DFT results

Crystal; Symmetry; Case; Theory; Remark; Result
MgZn3Se4; P-43m; C on Mg's site, an ordered alloy; r2SCAN with HSE06 band edges; a charge may not be stable; zero-phonon transition energy for hole capture by the q = 0 defect 1.38 eV
Si on Hf's site near the interface of monoclinic HfO2(001) on amorphous SiO2; -; 0.4 Å into the monoclinic HfO2 from interface 2, at a site bonded to 7 O; DFT-HSE06; "one site in one model; includes a wider rearrangement of the stack; this method missed its lab check"; U_eff (q = 0) 4.49 eV
the reaction CCHCHCC* → CHCC* + CHC* on Cu(111); -; -; rev-vdW-DF2; not checked against measurements; reaction energy E_rxn, non-interacting separate adsorbates 1.47 eV
amorphous indium-zinc oxide (1:3 In:Zn); -; "In atom (bonded to 4 O and 1 H; to 5 O without the defect; 2.09 Å from the defect) at an O vacancy holding one H (charge +1; as H on metal; the missing O was bonded to 3 In and 1 Zn; nearest metals In at 2.0 Å, In at 2.3 Å, Zn at 2.6 Å, In at 2.7 Å and In at 3.6 Å)"; LAK on r2SCAN geometries; "such values missed their lab check, which had only other elements; a learned potential made the glass"; ¹¹⁵In nuclear quadrupole coupling constant (C_Q) 367 MHz
a Ge dangling bond (backed by three Ge) with added H near the interface of GeO2 on Ge(001); -; 1.4 Å into the Ge from interface 2; DFT-r2SCAN; "one site in one model; a lower structure may be missing; not checked against measurements"; "binding energy Eb (> 0 if bound) with respect to the H interstitial 6.3 Å deep in Ge, for EF at the Ge VBM 1.80 eV; binding energy with respect to the hydrogen interstitial 6.3 Å deep in the germanium (positive when bound) for a Fermi level in the middle of the germanium band gap 1.80 eV; energy cost of moving the bound H to an interstitial site 6.3 Å into the Ge when the Fermi level lies at the Ge conduction band minimum (CBM) 1.61 eV"
one Au adatom on strained Ta(110) (εxx = εyy = +1.5%); -; -; r2SCAN+rVV10; -; "nearest-neighbour distance to Ta at the saddle point for the most facile hop 2.63 Å; vertical distance above the clean surface's outermost atom at the saddle of the minimum-barrier hop 2.10 Å; Bader charge at the saddle point of the lowest-barrier hop -0.73 e; adatom spin moment magnitude (Hirshfeld) at the lowest-barrier hopping saddle point 0.00 μB"
slab model of the monoclinic ZrO2 (111) surface (P21/c, free-standing, 6 cation layers); -; bare, doped with 1 Sr for Zr and 1 O vacancy per 49 Å² cell, dopants in the middle layers; r2SCAN+rVV10; not checked against measurements; "site-averaged strontium effective coordination number 6.2; average Sr bond length 2.453 Å; average Bader charge on the strontium atoms 1.60 e; minimum distance between Sr and the oxygen vacancy 1.67 Å; change in bond vectors far from the dopant atoms (mean) 0.05 Å"
shorted parallel-plate capacitor made of (0001)-oriented WZ Al0.67Sc0.33N and (111)-oriented, titanium-terminated TiN electrodes; -; 8 cation planes thick, ordered alloy with zigzag chains of the rarer cation, rock-salt TiN strained to fit the film, abrupt single-domain model, polarized from bottom to top, with one added H atom in the layer of cation plane 7 from the bottom, one per 55 Å², neutral cell; PBEsol on r2SCAN+rVV10 geometries; "not checked against measurements; the electrode is strained by up to 5.6%"; formation energy of the added H, relative to H2 at 0 K, uncorrected 0.65 eV
H-saturated Si0.5Ge0.5(100)-(2×1) with one H per dimerized surface atom; -; band of the Ge-H stretch of GeH bonded to Ge and two Si (one mode per cell) at the reacting site after the step Si-H* + Hf(NEtMe)4 → Si-Hf(NEtMe)3* + HNEtMe, 1.2 nm² cell; DFT-PBEsol; "one random arrangement of the alloy; the product may have lower forms"; harm. freq. 1979 1/cm
3C-SiC; F-43m; Al on Si's site next to B on C's site, 3C polytype, charge -1, spin 1/2, about C3v symmetry, nucleus: Al with 3 C at 1.96 Å and 1 B at 2.13 Å, part of the defect, 2.13 Å from the atom with the most spin; DFT-HSE06; -; "quadrupole coupling constant CQ(²⁷Al) 11.2 MHz; ηQ 0.00; Voronoi spin population of the atom 0.150 electrons; local s-channel spin population (PAW-sphere projection) 0.010 electrons; Np↑ − Np↓ in the atom's PAW sphere 0.070 electrons; d-projected spin magnetization within the atom's PAW sphere 0.015 electrons"
the reaction (CH3)2NNH2* → CH3N(CH2)NH2* + H* on Ir(111) precovered with 2.9 CH2CHCH2 per nm²; -; 1.03 nm² cell; optB88-vdW//rev-vdW-DF2; "the same calculation in rev-vdW-DF2 missed its lab check on clean surfaces' barriers; the layer rearranges into a higher form than its reference, and a lower one may exist"; "intrinsic activation energy of the surface step, from the adsorbed reactant 0.68 eV; change in apparent activation energy relative to the clean surface, both measured from the gas phase 0.65 eV"
I adatom on the Rh(111) surface with an initial CO areal density of 9.9 nm⁻²; -; 1.01 nm² cell; RPBE//rev-vdW-DF2; the same calculation in rev-vdW-DF2 missed its lab check on clean surfaces; "adsorbate binding energy (negative = attractive) -1.25 eV; adsorption energy difference from the bare surface (positive if weaker) 1.39 eV"
Re; P63/mmc; freestanding 2.95-nm-thick (10-11)-oriented thin film, 28 atomic layers, both faces Re-terminated and cut 0.35 Å above the next layer, 300 K, current along [1-210]; PBEsol + non-self-consistent spin-orbit coupling on rescaled r2SCAN geometries; not checked against measurements; "ballistic electrical conductance per unit transverse length 29.7 G₀/nm; G_ballistic/A 0.784 ×10¹⁵ S/m²; ratio of ballistic conductance per cross-sectional area to that of the bulk 0.806; σ/σ_bulk in the constant relaxation time approximation with τ = τ_bulk 0.578"
H-passivated Ge(100)-(2×1), each dimer atom bonded to one H; -; reaction Ge-H* + SiCl4 → Ge-Cl* + SiHCl3 (ligand's swap with surface hydrogen), 1.28 nm² cell; transition-state theory on rev-vdW-DF2//r2SCAN+rVV10; not checked against measurements; "lg(r/s⁻¹) per free surface site, gas → TS, 1 Torr, 100 °C -13.3; lg(r/s⁻¹) per free surface site, gas → TS, 1 Torr, 200 °C -10.2; lg(r/s⁻¹) per free surface site, gas → TS, 1 Torr, 300 °C -8.1; lg(r/s⁻¹) per free surface site, gas → TS, 1 Torr, 400 °C -6.6; log10(k/s⁻¹) from the adsorbed state at 100 °C -5.5; log10(k/s⁻¹) from the adsorbed state at 200 °C -1.8"
ZnO; -; Ag-Mg pair (Ag_Zn–Mg_Zn), charge 0, spin 1/2, about C1 symmetry; DFT-HSE06; -; "total silver spin population 0.45 electrons; total magnesium spin population 0.00 electrons; total oxygen spin population 0.54 electrons; total zinc spin population 0.01 electrons"
a Si vacancy near the interface of SiO2 on relaxed Si0.5Ge0.5(001); -; 4.9 Å into the Si0.5Ge0.5 from interface 2, at a site bonded to 2 Ge + 2 Si; DFT-r2SCAN; "one site in one model; the defect moves or rebonds away from this site; its rebonding leaves an atom further out short of a bond; the same calculation in HSE06 missed its lab check"; 0/-2 CTL relative to the Si0.5Ge0.5 VBM 0.03 eV
c-BN:C (F-43m) with C_N on 6.25% of N sites, 5.3×10²¹ cm⁻³; -; periodic array of neutral dopants, at the undoped r2SCAN lattice, no spin-orbit coupling; DFT-r2SCAN; not checked against measurements; rms hole–defect scattering matrix element of the dopant multiplied by supercell volume Ω, for q = 1.23 Å⁻¹ at 0.47 eV from the valence band maximum 77 eV Å³
α-cristobalite SiO2(101) with a single-silanol density of 4.9 nm⁻²; -; band of the torsion of OH bonded to Si (one mode per cell) at the reacting site before the step O-HfBr3* + H2S → O-HfBr2(SH)* + HBr (earlier: HfBr4 binds at O-H and loses Br as HBr), 1.6 nm² cell; rev-vdW-DF2; such values missed their lab check in r2SCAN+rVV10; harm. freq. 475 1/cm
amorphous In-Ga-Zn oxide (In:Ga:Zn = 1:2:1); -; "O atom (bonded to 1 In, 1 Ga and 2 Zn; 2.77 Å from the defect) at an O vacancy (charge +2; the missing O was bonded to 2 In and 1 Ga; nearest metals Ga at 2.4 Å, In at 2.4 Å, In at 2.4 Å, Zn at 3.0 Å and In at 3.6 Å)"; HSE06 on r2SCAN geometries; "such values missed their lab check; a learned potential made the glass"; electric quadrupole coupling constant C_Q of the O-17 nucleus 4.26 MHz
reactant complex of the gas-phase oxidative addition RhCp(CO) + HBr → RhHCpBr(CO); -; singlet; ωB97X-D3(BJ); -; "entropy with respect to the infinitely separated reactants (298 K, 1 bar) -134.1 J/(mol K); overall charge on the first reactant's atoms by Hirshfeld (stockholder) partitioning -0.17 e"
beta-Si3N4; P63/m; Tc on Si's site, charge -2, spin 1/2, about C1 symmetry, nucleus: Si with 4 N at 1.65 to 1.77 Å, 3.06 Å from the atom with the most spin; DD-PBE0 on HSE06 geometries; the isotropic part lacks core polarization; "²⁹Si isotropic hf coupling (Axx + Ayy + Azz)/3 -40.1 MHz; anisotropic ²⁹Si hyperfine constant b (A∥ = a + 2b) -1.67 MHz"
reaction SiCl4* → SiCl3* + Cl* on Ni-terminated δ-Ni2Si(100) (axes b < a < c) precovered with 5.7 Cl per nm²; -; 1.05 nm² cell; r2SCAN+rVV10//rev-vdW-DF2; "the same calculation in rev-vdW-DF2 missed its lab check on clean surfaces' barriers; DFT didn't follow the whole path"; intrinsic activation energy of the surface step, from the adsorbed reactant 0.77 eV
amorphous phase of In-Ga-Zn-O with 10:1:1 cation stoichiometry; -; O atom (bonded to 2 In and 1 Ga at 1.85 to 2.20 Å), defect-free, quenched sample 7; LAK on r2SCAN geometries; "such values missed their lab check; a learned potential made the glass"; electric quadrupole coupling constant C_Q of the O-17 nucleus 4.76 MHz
SiH2Cl2 on zinc-blende ZnS(110) with one H2S per top Zn, two thirds molecular and one third as SH + H; -; coverage 0.82 per nm², intact; ωB97M-V//r2SCAN+rVV10; not checked against measurements; electronic adsorption energy ΔE_ads, exothermic negative -0.51 eV